Formula	Case	Functional	Remark	Result
tetragonal (P42/nmc) ZrO2 with Ta on 3.12% of the cation sites and N on 1.56% of the anion sites	stress-free, one quasi-random Zr31TaO63N cell	r2SCAN+rVV10	-	volume per cation site 33.57 Å³
single Al-for-Co substitution 0.7 Å under the terminating Si plane of CoSi2(111)	aluminum relaxes away from the ideal site	r2SCAN+rVV10 on rescaled rev-vdW-DF2 geometries	the same calculation in rev-vdW-DF2 missed its lab check on pure metals; the thin clean slab is slightly more stable with its upper planes slid	substitution energy (Al taken from solid Al, Co returned to ferromagnetic solid Co) 0.97 eV; segregation energy (from the like site 3.8 Å deep, negative if this site is favored) -1.37 eV